1. CoSi2 (Fm-3m), cleavage along a (111) plane doped with Sb at Si sites, fluorite-type structure, 2.05 Sb per nm² (1 per 4 primitive surface cells), charge-neutral cell, cleaved between atomic planes 1.53 Å apart, Si-terminated on both sides: r²SCAN+rVV10 on r²SCAN geometries (remark: not checked against measurements) change in unrelaxed cleavage energy per Sb atom with respect to the pristine crystal -1.67 eV, critical stress σc for rigid cleavage, estimated at the r²SCAN peak-stress opening 27.1 GPa, relative shift of the maximum traction from the pure-crystal value, estimated at the opening of maximum traction in r2SCAN -14.7 %
2. amorphous HfO2 on amorphous SiO2, O atom (bonded to 1 H at 0.97 Å and 3 Hf at 2.18 to 2.33 Å; bonded to the added H; 3.2 Å into the amorphous HfO2 from the interface) at interstitial H (charge +1; 4.0 Å into the amorphous HfO2 from the interface) in a stack: HSE (remark: one small model of the interface; includes a wider rearrangement of the stack) ground-state IAO charge of O -0.76 e
3. interstitial O near the a-HfO2/a-In3GaZn2O8 interface, 4.3 Å into the amorphous In3GaZn2O8 from interface 2, bonded to 1 In + 2 O at charge +2, bonded to 3 In + 1 Zn at charge -2, Fermi level at the VBM of amorphous In3GaZn2O8, against O2 molecules: r²SCAN (remark: one site in one model; includes a wider rearrangement of the stack; not converged with the cell's size; not checked against measurements) defect formation energy in charge state -1 1.58 eV, defect formation energy in charge state -2 1.83 eV
4. Ge–O bond cleavage in Ge(SiH3)3-OH (a cluster model of SiGe) by H3PO4 in aqueous solution, plus 3 explicit H2O, etchant conc. 1 M, proceeding associatively on a path other than the lowest found: PBE0-D3(BJ)/SMD//B3LYP-D4 (remark: this method missed its lab check; rough, as a constrained structure stands in for a saddle) Gibbs energy of activation at 25 °C taken as the largest increase from the reactants or any preceding minimum 50.3 kJ mol⁻¹
5. Si2H6 adsorbed on Mo(110) precovered with 2.3 acac per nm², 1.75 nm² cell, acac: acetylacetonate: rev-vdW-DF2 (remark: it may split as it lands; the layer has a lower arrangement that the search missed) adsorbate net charge from Bader charge analysis -0.69 e, adsorption-induced work function shift Δφ -0.06 eV, largest harmonic frequency of the adsorbed species 2142 cm^-1
6. Cu at the Σ9 (114)[1-10] symmetric tilt grain boundary in bcc W, substituting for W, 1.17 solute atoms per nm²: LAK + Landauer transport (remark: the same calculation in r2SCAN missed its lab check on pure metals' clean boundaries; the functionals differ widely on the added resistance; may not be converged) impurity-induced excess boundary resistance (resistance × area) 0.070 fΩ m², resistance-area product 1.61 fΩ m², mean probability of electron backscattering at the interface 55.2 %, area-normalised Landauer conductance, G/A 0.3431 ×10¹⁵ S/m²
7. α-quartz SiO2, Na_i, charge +1, C1 but nearly C2 symmetry, atom: the defect's Na, with 6 O as neighbours: RPBE at r²SCAN's lattice Einstein wavenumber ν̃_E in the stiffest direction with the remaining atoms held fixed 395 cm^-1
8. NbN (P-6m2), Ir diffusion via vacancies, substitutional on the N site, paired with V_N: r²SCAN (remark: this method missed its lab check) extrinsic diffusion activation energy (fixed vacancy concentration) 2.43 eV
9. HfS2 in space group P-3m1 doped to 3.1×10²⁰ cm⁻³ with Nb on the Hf sublattice (2.08% of sites), bulk layered crystal, periodic array of neutral dopants, at the undoped r2SCAN+rVV10 lattice, site symmetry 2/m, no spin-orbit coupling: r²SCAN on r²SCAN+rVV10 geometries (remark: not checked against measurements; another form is close in energy, and other methods may prefer it) calculated average energy of the lowest majority-spin dopant band in the gap above the VB edge 0.78 eV, calculated bottom of the lowest majority-spin dopant-induced band in the gap, with respect to the VBM 0.69 eV, calculated E_top − E_VBM of the lowest majority-spin in-gap impurity band 0.83 eV, occupation of the lowest majority-spin impurity-derived band between the VBM and CBM 100 %, Nb character of the lowest majority spin in-gap impurity band 60 %, projection onto Nb's neighbours of the lowest-lying spin-majority in-gap impurity band 17 %
10. unpassivated RuO2(110) surface, etch step *OH + *OH → *O + H2O(g) (H2O forming from OH and a neighbouring OH; once the site has reacted with 2 HCl), periodic surface cell, 1.18 nm² in area: r²SCAN+rVV10 (remark: not checked against measurements; other bonds change too; r2SCAN+rVV10's magnetism here may be an artefact; the initial surface may have a lower form) ΔEr to the separated products at the best site found 2.00 eV
11. bare Ta(110) surface, Si atom (in SiH; bonded to H, and to 4 Ta of the surface) of the adsorbed product of the step SiH3* → SiH2* + H* (earlier: SiH4 dissociates at its bond to H), surface coverage 0.81 nm⁻²: PBEsol ΔSCF on r²SCAN+rVV10 geometries (remark: not checked against measurements; the product may have lower forms) XPS chemical shift of Si 2p3/2 vs. Si bonded to 4 H in SiH4(g) (adsorbate-free surface work function added) -3.26 eV
12. interstitial Zn near the a-Al2O3/a-InGaZn4O7 interface, 4.0 Å into the amorphous Al2O3 from interface 1, bonded to 5 O at charge +2, Fermi level at the VBM of amorphous InGaZn4O7, against hcp Zn: r²SCAN (remark: one site in one model; not converged with the cell's size; not checked against measurements) defect formation energy in charge state +2 -3.21 eV
13. zinc blende Zn0.67Mg0.33O doped with Al on 8.33% of cation sites, charge-compensated by cation vacancies on 4.17% of cation sites, σ = 0, single SQS configuration, Zn26Mg16Al4O48: r²SCAN+rVV10 V/N_cation 23.11 Å3
14. amorphous In-Ga-Zn oxide (In:Ga:Zn = 1:1:2), O atom (neighbours Zn at 1.92 Å (which has 3 O), Ga at 1.93 Å (4 O), Zn at 2.11 Å (5 O), In at 2.17 Å (6 O); 2.55 Å from the defect) at an O vacancy holding one H (charge -1; as H on metal; the missing O was bonded to 1 In, 1 Ga and 2 Zn; nearest metals In at 1.7 Å, Zn at 2.1 Å, Zn at 2.2 Å, Ga at 2.6 Å and Ga at 3.5 Å): HSE06 ΔSCF on r²SCAN geometries (remark: not checked against measurements; a learned potential made the glass; metals trap two of the electrons, and in HSE06 such forms are almost never as stable as charge +1; without the cell's charged background, about 0.2 eV higher per unit of positive charge) core-electron binding energy shift ΔCEBE of O 1s from the O mean in the defect-free film -0.21 eV
15. ZnTe (F-43m), As_Zn, charge state +1, free-carrier scattering neglected, defect concentration 1 × 10²⁰ cm⁻³: PBEsol (partly with r²SCAN force constants) + T-matrix and Boltzmann transport (remark: the same calculation in r2SCAN missed its lab check on dopants that give free carriers; from a small supercell, whose images affect the defect strongly) average defect scattering rate of 0.5 THz phonons from mass contrast alone 0.00059 ns⁻¹, average defect scattering rate of 1 THz phonons from mass contrast alone 0.020 ns⁻¹, average defect scattering rate of 1.5 THz phonons from mass contrast alone 0.37 ns⁻¹, average defect scattering rate of 2 THz phonons from mass contrast alone 0.39 ns⁻¹
16. O interstitial near the SiO2/4H-SiC(1-100) interface, d = 1.8 Å into 4H-SiC (interface 2), q = +2: 1 C + 1 Si bonded, q = -2: 3 Si bonded: HSE (remark: one site in one model; one charge is only metastable; includes a wider rearrangement of the stack; the defect moves or rebonds away from this site; this method missed its lab check; includes rebonding) vertical (-1 → 0) level relative to the valence band maximum of 4H-SiC 1.14 eV, lattice relaxation energy following the vertical -1 → 0 transition 3.97 eV, ΔQ (0/-1) 6.0 amu^½ Å
17. HCOOH(ads) → CHOH(ads) + O(ads) on MeCp-covered Ir(211) (1.6 MeCp/nm²), slab area 1.82 × 10⁻¹⁴ cm² per cell: harmonic transition-state theory on r²SCAN+rVV10//rev-vdW-DF2 (remark: the same calculation in rev-vdW-DF2 missed its lab check on clean surfaces' barriers) log10 of the rate constant of the forward reaction in s⁻¹ at 200 °C 6.1, log10 of the rate constant of the forward reaction in s⁻¹ at 300 °C 7.2, log10 of the rate constant of the forward reaction in s⁻¹ at 400 °C 8.0, common logarithm of the rate constant of the back reaction in s⁻¹ per site, at 300 °C and unit coverages 1.2
18. IrSi (Pnma), In diffusion via vacancies, at a Si lattice site with a paired Si vacancy, cell axes ordered b < a < c: r²SCAN net Bader charge of the In atom in the transition state 0.85 e, transition-state indium magnetic moment 0 Bohr magnetons, V_rel (saddle point) 6.6 Å3, shortest In-Ir interatomic distance at the saddle point 2.62 angstrom, shortest In-Si interatomic distance at the saddle point 2.78 angstrom
19. bare Cu(110), ordered monolayer of the amine C18H39N (R-NH2 → RNH2*, R = octadecyl), 3.72 molecules per nm², 1 per cell: r²SCAN+rVV10 on rev-vdW-DF2 geometries (remark: this kind of calculation missed its lab check; such changes were mostly too negative; a thicker slab binds a little more weakly) Φ_coated − Φ_uncoated -2.27 eV
20. AlH(CH3)2* dissociating to Al(CH3)2* + H* on Al/Ni-terminated NiAl(110) at 2.4 acac/nm², 1.64 nm² cell, acac: acetylacetonate: harmonic transition-state theory on optB88-vdW//rev-vdW-DF2 (remark: the same calculation in rev-vdW-DF2 missed its lab check on clean surfaces' barriers) log10 of the unblocked reaction probability per gas-surface encounter at 300 °C (no blocking by the layer) 0.0
21. SiH3Cl* → SiH3* + Cl* on Br-precovered, Si-terminated Mo3Si(110) (7.4 Br/nm²), slab area 1.35 × 10⁻¹⁴ cm² per cell: harmonic transition-state theory on r²SCAN+rVV10//rev-vdW-DF2 (remark: the same calculation in rev-vdW-DF2 missed its lab check on clean surfaces' barriers; the layer rearranges into a higher form than its reference, and a lower one may exist; an adsorbed state may be short-lived) common logarithm of the rate constant of the back reaction in s⁻¹ per site, at 300 °C and unit coverages 11.3
22. monoclinic ZrO2 (P21/c), Y on Zr's site next to a vacancy of O, charge 0, spin 1/2, on the O site with 3 Zr at a mean 2.09 Å, about C1 symmetry, nucleus: Zr with 7 O at 2.06 to 2.27 Å, 3.4 Å from the atom with the most spin: PBEsol on HSE06 geometries (remark: hardly checked against measurements for such a metal; much of the isotropic part may be the PAW potential's error; the isotropic part is numerically unsure by about 3 MHz; the orbital term is left out, and may be large; the isotropic part lacks core polarization) ⁹¹Zr Fermi contact term A_iso -8.73 MHz
23. C (Fd-3m), Tc_C, charge 0, spin 1/2, about D2d symmetry, nucleus: C with 4 C at 1.54 to 1.56 Å, 2.96 Å from the atom with the most spin, mean of 8 alike: HSE principal ¹³C hyperfine coupling constant of smallest magnitude 0.25 MHz, ¹³C hyperfine tensor eigenvalue with the second-largest absolute value -1.71 MHz, ¹³C hyperfine principal value Azz (largest in magnitude) -1.83 MHz, core-polarization correction to the ¹³C Fermi-contact hyperfine coupling 0.15 MHz
24. the reaction Ru(PF3)4* → Ru(PF3)3* + PF3* on Al/Ru-terminated RuAl(110): r²SCAN+rVV10//rev-vdW-DF2 (remark: the same calculation in rev-vdW-DF2 missed its lab check; the slab's lower magnetic state isn't used) barrier height from the adsorbed reactant to the transition state 0.55 eV